First-principles data

According to PBEsol + spin-orbit coupling + Landauer transport, the O-doped Σ3 (111)[1$\bar{1}$0] coherent twin grain boundary of fcc Ir (sitting substitutionally on Ir positions, solute excess counted as 5.21 solute atoms per nm²) (remark: the same calculation in r2SCAN missed its lab check on pure metals' clean boundaries; may not be converged) has an impurity-induced excess boundary resistance (resistance × area) of 0.628 fΩ m², a resistance-area product of 0.765 fΩ m², a mean electron reflectivity of 58.1 % and an area-normalised Landauer conductance, G/A of 0.7595 ×10¹⁵ S/m².
According to PBEsol + Landauer transport, Zn at the Σ9 (114)[1$\bar{1}$0] symmetric tilt grain boundary in bcc W (sitting substitutionally on W positions, solute excess counted as 4.69 solute atoms per nm²) (remark: the same calculation in r2SCAN missed its lab check on pure metals' clean boundaries; may not be converged) has an impurity-induced excess boundary resistance (resistance × area) of 0.42 fΩ m², a resistance-area product of 1.64 fΩ m², a mean electron reflectivity of 60.9 % and an area-normalised Landauer conductance, G/A of 0.3715 ×10¹⁵ S/m².